Q: What does r²SCAN+rVV10//rev-vdW-DF2 give for the reaction MoF6* + SiCl3* → MoF5* + SiCl3F* on tetragonal MoSi2(110) with a mixed Mo/Si termination (remark: this method puts whole depositions too far uphill)?
A: The reaction energy (each species adsorbed separately) is -2.01 eV.

Task: estimate the RPBE//rev-vdW-DF2 result for the reaction Ti(N(CH3)2)3(Cp)* → Ti(CH3NCH2)(N(CH3)2)2(Cp)* + H* on Si-terminated C49-TiSi2(021) (axes a < c < b) (remark: this method puts whole depositions too far uphill).
Answer: reaction energy (each species adsorbed separately) 0.13 eV

Task: estimate the rev-vdW-DF2 result for the reaction TaH(NH3)Cp2* → Ta(NH3)Cp2* + H* on N-terminated ε-TaN(10-11) (remark: this method puts whole depositions too far uphill; an adsorbate's ring lies on the surface, and has nearly left its metal).
Answer: reaction energy (each species adsorbed separately) -0.90 eV

Q: What does r²SCAN+rVV10//rev-vdW-DF2 give for the reaction HfCp2Cl2* + SiCl3* → HfCp2Cl* + SiCl4* on Si-terminated HfSi(210) (axes b < c < a) (remark: this method puts whole depositions too far uphill)?
A: The reaction energy (each species adsorbed separately) is 2.25 eV.

Q: What does PBE0-D3(BJ) on r²SCAN+rVV10 geometries give for the reaction Sr-O + HF → Sr-F + H-O of one molecule with one Sr-O bond in SrTiO3 glass (single typical site, bond length 2.59 Å, first shell of target Sr: 7 O, of leaving O: 1 Ti and 3 Sr, angles to the bond at O: 106°, 110°, 118°) (remark: the same calculation in r2SCAN+rVV10 missed its lab check on reaction energies; a learned potential made the glass; other bonds change too; the search is unsure in glasses with a metal; the molecule falls apart with no barrier; the attacked bond doesn't fully break)?
A: The reaction energy (from the free gas and the empty glass, negative if favourable) is -0.71 eV.

Task: estimate the r²SCAN+rVV10//rev-vdW-DF2 result for the reaction Me-amd* → CH3NC(CH3)NCH2* + H* on Al-terminated Ni2Al3(10-11) (Me-amd: N,N'-dimethylacetamidinate) (remark: not checked against measurements).
Answer: reaction energy (each species adsorbed separately) -0.20 eV

Task: estimate the rev-vdW-DF2 result for the reaction Ir(cod)(Cp)* + H* → Ir(cod)* + CpH* on Ir(211) (cod: 1,5-cyclooctadiene) (remark: this method puts whole depositions too far uphill; an adsorbate's ring lies on the surface, and has nearly left its metal).
Answer: reaction energy (each species adsorbed separately) -1.60 eV

Task: estimate the RPBE//rev-vdW-DF2 result for the reaction CH3CHCH* → CH3CCH* + H* on Ni/Si-terminated NiSi(010) (axes b < a < c) (remark: not checked against measurements).
Answer: reaction energy (each species adsorbed separately) -0.14 eV

Task: estimate the rev-vdW-DF2 result for the elementary step SiH2Cl2* → SiHCl2* + H* on the Si termination of Mo3Si(110) at 14.8 nm⁻² F precoverage (1.35 nm² surface supercell) (remark: not checked against measurements; the surface itself rearranges; the layer rearranges into a lower form than its reference; it may split as it lands; the layer rearranges into a higher form than its reference, and a lower one may exist; the layer has a lower arrangement that the search missed; may include a further rebuilding of the surface).
Answer: reaction energy (each species adsorbed separately) -0.12 eV

Q: What does PBE0-D3(BJ) on r²SCAN+rVV10 geometries give for the reaction Si-O + H2 → Si-H + H-O of one molecule with one Si-O bond in densified SiO2 glass (one bond selected for low ETS, r = 1.65 Å, CN(attacked Si) = 4 O, CN(leaving O) = 2 Si, θ(Si–O–Si) = 124°) (remark: the same calculation in r2SCAN+rVV10 missed its lab check on reaction energies; the glass is a bond-switching model)?
A: The reaction energy (from the free gas and the empty glass, negative if favourable) is 0.23 eV.

Task: estimate the rev-vdW-DF2 result for CO2* dissociation to CO* + O* on O/Rh(211) with an initial coverage of 7.5 O atoms/nm² (1.07 nm² surface supercell) (remark: not checked against measurements).
Answer: reaction energy (each species adsorbed separately) 0.50 eV

Q: What does rev-vdW-DF2//r²SCAN+rVV10 give for the reaction F* + H* → HF(g) (recombinative desorption) at the two atoms of one dimer (Ge-F and Ge-H) on otherwise H-covered Ge(001)-2×1 (2.56 nm² cell) (remark: not checked against measurements)?
A: The reaction energy (to the separated products) is 1.39 eV, the reaction energy (to the adsorbed products, before desorption) is 1.16 eV and the desorption energy of the gaseous product is 0.22 eV.

Q: What does RPBE//rev-vdW-DF2 give for CH2N* → HCN* + H* on Si/Ti-terminated Ti5Si3(0001) (remark: not checked against measurements; the program warned about an electronic state)?
A: The reaction energy (each species adsorbed separately) is -1.45 eV.

Task: estimate the r²SCAN+rVV10//rev-vdW-DF2 result for the reaction Ru(Me-amd)2(CO)2* + O* → Ru(CH3NC(CH3)NCH2)(Me-amd)(CO)2* + OH* on Ru(0001) (Me-amd: N,N'-dimethylacetamidinate) (remark: this method puts whole depositions too far uphill).
Answer: reaction energy (each species adsorbed separately) 0.32 eV

Q: What does RPBE//rev-vdW-DF2 give for the surface reaction Al(CH3)3(a) → Al(CH3)2(a) + CH3(a) on Al-terminated RuAl(100) with Ru preadsorbed at 22.3 atoms nm⁻² (1.07 nm² surface supercell) (remark: this method puts whole depositions too far uphill; the program warned about an electronic state; an adsorbed state may be short-lived; it may split as it lands; the surface itself rearranges; the layer rearranges into a lower form than its reference; the layer has a lower arrangement that the search missed; the layer is metastable)?
A: The reaction energy (each species adsorbed separately) is -0.52 eV.

Q: What does RPBE//rev-vdW-DF2 give for the reaction Hf(MeCp)2(NH3)* → Hf(MeCp)(NH3)* + (MeCp)* on Hf/N-terminated HfN(100) (remark: this method puts whole depositions too far uphill)?
A: The reaction energy (each species adsorbed separately) is -1.01 eV.

Q: What does RPBE//rev-vdW-DF2 give for the reaction Ni(tmeda)* → Ni(CH3N(CH3)CH2CHN(CH3)CH3)* + H* on Al-terminated NiAl(100) (tmeda: tetramethylethylenediamine) (remark: this method puts whole depositions too far uphill)?
A: The reaction energy (each species adsorbed separately) is -0.30 eV.

Q: What does rev-vdW-DF2 on r²SCAN+rVV10 geometries give for the reaction Si-H + HBr → Si-Br + H2 of one molecule with one Si-H bond in a-SiC:H (42 at.% H, Si40C44H60) (attack at Si bearing 1 H and 3 C, leaving H attached to 1 Si, at one 1.49 Å bond selected for a low-energy product) (remark: the same calculation in r2SCAN+rVV10 missed its lab check on reaction energies; the glass is a bond-switching model)?
A: The reaction energy (from the free gas and the empty glass, with the by-product removed to the gas, negative if favourable) is -1.07 eV.

Task: estimate the RPBE//r²SCAN+rVV10 result for the reaction GaCl2* + H* → GaCl* + HCl(g) (elimination from an adsorbed fragment; the group's Cl leaves with the other site's H) at two bonded surface atoms (Al-H and N-GaCl2) on AlN(10-10) slab, otherwise clean (1.23 nm² surface cell) (remark: not checked against measurements; the surface rearranged as it relaxed).
Answer: reaction energy (to the separated products) 0.56 eV

Q: What does optB88-vdW//rev-vdW-DF2 give for the reaction MoH2(cyclo[CCHCHCHCH])(Cp)* → MoH2(Cp)* + cyclo[CCHCHCHCH]* on Si-terminated Mo5Si3(110) (remark: this method puts whole depositions too far uphill)?
A: The reaction energy (each species adsorbed separately) is -0.86 eV.

Q: What does rev-vdW-DF2//r²SCAN+rVV10 give for the etch step (*N)2(*NH)SiF + HF(g) → (*N)(*NH)SiF2 + *NH (HF breaking the Si-N back bond (to *N)) on amorphous Si3N4 slab bearing 4.3 NH2 and 4.3 NH per square nanometer of surface (central Si with r(Si–F) = 1.61 Å and r(Si–N) = 1.70, 1.78, 1.82 Å before reaction, scissile bond 1.78 Å, A_cell = 1.16 nm²) (remark: not checked against measurements; its edge-sharing tetrahedra may be unusually reactive; one patch of a glass that a learned potential made; one site of one small amorphous model; the surface is metastable, as it has a lower form)?
A: The reaction energy (from the separated reactants to the product) is -1.10 eV.

Q: What does optB88-vdW//rev-vdW-DF2 give for the reaction AlF* + H* → Al* + HF* on Al-terminated D023-ZrAl3(110) (remark: this method puts whole depositions too far uphill)?
A: The reaction energy (each species adsorbed separately) is 1.69 eV.

Q: What does rev-vdW-DF2 give for the reaction Pt(CH2CHCH2)2* + O* → Pt(CH2CHCH2)(CH2CCH2)* + OH* on the Pt(111) surface (remark: this method puts whole depositions too far uphill)?
A: The reaction energy (each species adsorbed separately) is 0.04 eV.

Q: What does rev-vdW-DF2//r²SCAN+rVV10 give for the etch step (*Cl)2(*O)TiCl2 → the surface without it + TiCl4(g) (TiCl4 leaving; once the site has reacted with 4 HCl) on bare anatase TiO2(001) (1.28 nm² cell) (remark: not checked against measurements; it's only for a move to another site; the surface is metastable, as it has a lower form)?
A: The reaction energy (to the adsorbed products, before desorption) is 0.93 eV.